According to PBEsol on r²SCAN+rVV10 geometries, a free-standing (100) film of 6 cation layers cut from polar orthorhombic (Pca21) Hf0.5Zr0.5O2 (polar axis c, Hf and Zr in alternate planes, 1×2 cell, bare, doped with 1 Ce for Hf per 51 Å² cell, dopants in the outermost cation layer at the face with the lower vacuum level before doping) (remark: the same calculation in r2SCAN+rVV10 missed its lab check; the doped film is only metastable; includes a lasting rearrangement of the host) has a segregation energy of Ce from the film's middle, negative if favorable of -0.924 eV per Ce.